DFT results

crystal & case & method & shortest bond length from Ru to the ligand's amine N [Å] & longest bond length from Ru to the ligand's amine N [Å] & shortest bond length from Ru to the ligand's alcohol OH [Å] & longest bond length from Ru to the ligand's alcohol OH [Å] & shortest bond length from Ru to water [Å] & longest bond length from Ru to water [Å] \\
\hline
aqueous species Ru(C2H7NO)2(H2O)2²⁺ & octahedral, singlet, ligand bound by 2 alcohol OH and 2 amine N, protonated at coordinated alcohol O ×2; ligand, in any protonation state: ethanolamine & B3LYP-D4/C-PCM with no outer waters & 2.090 & 2.095 & 2.135 & 2.180 & 2.147 & 2.199 \\